Simulation summary

Sc3Au2Al2Zn2 (space group Cm) by r2SCAN-L (remark: doubtful: it includes the strain energy of another functional's geometry) -> E_mix (ref. Sc3Au2Zn4 and Sc3Au2Al4, both C2/m) -2.620 meV/atom
Sc3Au2Al3Zn (space group Cm) by HSE06 (remark: doubtful: it includes the strain energy of another functional's geometry) -> E_mix (ref. Sc3Au2Zn4 and Sc3Au2Al4, both C2/m) -11.23 meV/atom